Calculated properties

Formula & Case & Method & Remark & Electronic dielectric constant in the basal plane & ε∞,∥ \\
\hline
wurtzite AlN doped with 8.33% Sc on the cation sites & (0001) epitaxial film, +3% biaxial strain, alloy modeled by one Al44Sc4N48 SQS & r²SCAN+rVV10 & this method missed its lab check & 4.48 & 4.66 \\
wurtzite Al0.75Sc0.25N doped with Hf (6.25% of cation sites), charge-compensated by cation vacancies (2.08% of cation sites) & (0001) epitaxial film, 0% biaxial strain, alloy modeled by one Al32Sc12Hf3N48 SQS & r²SCAN+rVV10 & this method missed its lab check & 4.99 & 5.28 \\
wurtzite GaN doped with 25% Fe on the cation sites & unstressed, disorder represented by a single Ga36Fe12N48 quasirandom cell & r2SCAN & the same calculation in r2SCAN+rVV10 missed its lab check; the gap is narrow, which makes responses unsure; an electronic state is unsure & 6.38 & 6.63 \\
wurtzite Ga0.75Sc0.25N doped with 50% Al on the cation sites & unstressed, disorder represented by a single Al24Sc12Ga12N48 quasirandom cell & r²SCAN+rVV10 & this method missed its lab check & 5.07 & 5.26 \\
wurtzite Al0.67Sc0.33N doped with 16.7% Y on the cation sites & (0001) epitaxial film, +2% biaxial strain, alloy modeled by one Al24Sc16Y8N48 SQS & LDA & the same calculation in r2SCAN+rVV10 missed its lab check & 5.97 & 6.40 \\
wurtzite GaN with 25% Mg and 25% Ge on the cation sublattice & unstressed, disorder represented by a single Ga24Mg12Ge12N48 quasirandom cell & HSE06 & the same calculation in r2SCAN+rVV10 missed its lab check & 4.92 & 5.06 \\
wurtzite AlN with 16.7% Be and 16.7% Hf on the cation sublattice & unstressed, disorder represented by a single Al32Be8Hf8N48 quasirandom cell & r2SCAN & the same calculation in r2SCAN+rVV10 missed its lab check & 4.86 & 5.09 \\
wurtzite Ga0.75Sc0.25N doped with 16.7% La on the cation sites & unstressed, disorder represented by a single Ga28Sc12La8N48 quasirandom cell & PBEsol & the same calculation in r2SCAN+rVV10 missed its lab check & 6.99 & 7.11 \\
wurtzite GaN with Zn on 16.7% of the cation sites and Hf on 16.7% of the cation sites & (0001) film at +2% biaxial strain, one quasi-random Ga32Zn8Hf8N48 cell & LDA & the same calculation in r2SCAN+rVV10 missed its lab check & 6.46 & 6.63 \\
wurtzite AlN with Li on 4.17% of the cation sites and Ti on 8.33% of the cation sites & stress-free, one quasi-random Al42Ti4Li2N48 cell & PBEsol & the same calculation in r2SCAN+rVV10 missed its lab check & 4.96 & 5.28 \\
wurtzite GaN with Y on 8.33% of the cation sites & (0001) film at 0% biaxial strain, one quasi-random Ga44Y4N48 cell & r2SCAN & the same calculation in r2SCAN+rVV10 missed its lab check & 5.58 & 5.72 \\
wurtzite GaN doped with Zn on 6.25% of cation sites and charge-compensated by vacancies on 2.08% of the N sites & unstressed, disorder represented by a single Ga45Zn3N47 quasirandom cell & PBEsol & the same calculation in r2SCAN+rVV10 missed its lab check & 6.22 & 6.42 \\
wurtzite Al0.83Sc0.17N with Ga on 16.7% of the cation sites & stress-free, one quasi-random Al32Sc8Ga8N48 cell & r2SCAN & the same calculation in r2SCAN+rVV10 missed its lab check & 4.77 & 4.96 \\
wurtzite AlN with 4.17% In and 4.17% Lu on the cation sublattice & unstressed, disorder represented by a single Al44In2Lu2N48 quasirandom cell & r²SCAN+rVV10 & this method missed its lab check & 4.40 & 4.59 \\
wurtzite Al0.75Sc0.25N with Si on 12.5% of the cation sites and compensating vacancies on 4.17% of the cation sites & stress-free, one quasi-random Al28Sc12Si6N48 cell & r²SCAN+rVV10 & this method missed its lab check & 4.85 & 5.02 \\
wurtzite Al0.67Sc0.33N with Ca on 8.33% of the cation sites and O on 8.33% of the anion sites & unstressed, disorder represented by a single Al28Sc16Ca4N44O4 quasirandom cell & r²SCAN+rVV10 & this method missed its lab check & 4.94 & 5.09 \\